[r²SCAN + T-matrix and Boltzmann transport] aluminum nitride, Si_N, charge +1, 2 unpaired electrons, no free-carrier scattering, 1e20 defects/cm³, 300 K, relaxation-time approximation (remark: this method missed its lab check on dopants that give free carriers; the defect's scattering is probably a little low; leaves out scattering by the defect's spin or reorientation): frequency below which phonons carry 50% of the heat = 5.8 THz, MFP below which phonons contribute 50% of the lattice thermal conductivity = 70 nm
[r2SCAN] amorphous oxide of In and Zn in the atomic ratio 1:1, In atom (bonded to 5 O at 2.05 to 2.27 Å), defect-free, quenched sample 6 (remark: such values missed their lab check, which had only other elements; a learned potential made the glass): ¹¹⁵In quadrupolar coupling constant C_Q = -301 MHz, EFG asymmetry parameter η = 0.70
[r2SCAN] rutile SnO2 (space group P42/mnm), Mn on Sn's site, neutral, 3 unpaired electrons: on-site IFC of Mn (softest axis) = 19.7 eV/Å², on-site force constant of Mn along the intermediate principal axis = 21.3 eV/Å², on-site force constant of Mn along the stiffest direction = 28.2 eV/Å²
[HSE06 at r²SCAN's lattice] gallium(III) arsenide, C_As–Ga_As complex, charge +1, Cs symmetry, local vibrational mode: the highest of 3 (remark: the structure may be metastable in r2SCAN; the ground state's spin is unsure): harmonic mode frequency ω (64-site supercell, Brillouin zone sampled at one point) = 611 cm-1
[rev-vdW-DF2 on r²SCAN+rVV10 geometries] amorphous As2Se3, reaction Se-Se + H2O → Se-OH + H-Se of one molecule with one Se-Se bond, at one 2.31 Å bond picked as typical, with the attacked Se bonded to 1 Se and 1 As, and the leaving Se to 1 Se and 1 As at an angle of 103° to the bond (remark: barely checked against measurements; a learned potential made the glass; other bonds change too; probably about 0.2 eV too low, to judge by coupled cluster on molecules): ETS (vs. free gas + empty glass) = 1.23 eV, activation energy Ea from the lowest-energy pre-reaction state at the bond = 1.72 eV
[r2SCAN] amorphous oxide of In and Zn in the atomic ratio 1:2, Zn atom (bonded to 4 O; 2.76 Å from the defect) at an O vacancy holding one H (charge +1; as H on metal; the missing O was bonded to 1 In and 3 Zn; nearest metals Zn at 1.9 Å, Zn at 1.9 Å, In at 2.4 Å, Zn at 2.8 Å and In at 3.0 Å) (remark: such values missed their lab check; a learned potential made the glass; includes a lasting rearrangement of the glass): ⁶⁷Zn C_Q = 19.3 MHz, EFG asymmetry parameter η = 0.26
[PBEsol on r²SCAN geometries] Zn substituting for Zr in amorphous Zr41Si11N48, mean over sites (remark: not checked against measurements; a learned potential made the glass; some hops don't start from their lowest state; some hops differ from the host atom's; only 2 sites gave a value; sites were chosen for an easy hop of the host's atom): dopant–vacancy pair binding energy, adjacent Zr vacancy, positive if attractive = -0.61 eV
[LC-ωPBE-D3(BJ)/SMD//B3LYP-D4] aqueous-phase scission of the scandium–oxygen bond in ScCl2(H2O)-OSc(OH)2(H2O) (a molecular model for Sc2O3) by the F⁻ ion, 3 further explicit waters, etchant at 1 mol/L, a path on which the metal first binds the new group (remark: this method missed its lab check; the change with temperature is unreliable; another path, with a much lower barrier, may be taken instead; the metal has fewer neighbors than in many solids, so may react far more easily than its film; the metal may hold too few waters; ωB97M-V's barriers on metals are below measured ones; forms with a further bridge, which can be much lower, were left out): log10 of the reaction rate per bond in 1/s from the Eyring equation at 80 °C with 1 M etchant = 5.6
[HSE06 ΔSCF on r²SCAN+rVV10 geometries] hydroxylated (-111) surface of monoclinic HfO2 with 2.3 terminal and 2.3 bridging OH groups per nm², C atom (bonded to 3 H and N; one of 4 alike) of intact adsorbed SiH2(NMe2)2, coverage 0.76 per nm² (remark: not checked against measurements; a bond of the surface opens): core-level C 1s binding-energy shift (relative to C bonded to 3 H and N in gaseous SiH2(NMe2)2) = -0.77 eV
[LAK on r²SCAN geometries] In2O3 (amorphous), O atom (bonded to 4 In; 3.96 Å from the defect) at an O vacancy (charge 0; the missing O was bonded to 4 In; nearest metals In at 1.7 Å, In at 2.0 Å, In at 2.3 Å, In at 2.7 Å and In at 3.4 Å) (remark: such values missed their lab check; a learned potential made the glass): ¹⁷O quadrupole coupling constant (C_Q) = -2.49 MHz
[G0W0@ωB97X-D3(BJ)//ωB97X-D3(BJ)] gaseous Pt(MeCp), name: (methylcyclopentadienyl)platinum (remark: not checked against measurements): ionisation energy of occupied level 1, counted from the highest, degenerate levels grouped = 7.0 eV, ionisation energy of occupied level 2, counted from the highest, degenerate levels grouped = 7.4 eV, ionisation energy of occupied level 3, counted from the highest, degenerate levels grouped = 7.8 eV, ionisation energy of occupied level 4, counted from the highest, degenerate levels grouped = 8.1 eV, ionisation energy of occupied level 5, counted from the highest, degenerate levels grouped = 8.2 eV, ionisation energy of occupied level 6, counted from the highest, degenerate levels grouped = 8.4 eV
[LAK on r²SCAN geometries] Ga2O3 (amorphous), O atom (bonded to 3 Ga; 2.50 Å from the defect) at an O vacancy holding one H (charge +1; as H on metal; the missing O was bonded to 3 Ga; nearest metals Ga at 1.7 Å, Ga at 1.9 Å, Ga at 2.8 Å, Ga at 2.9 Å and Ga at 3.2 Å) (remark: such values missed their lab check; a learned potential made the glass): ¹⁷O quadrupole coupling constant (C_Q) = 5.67 MHz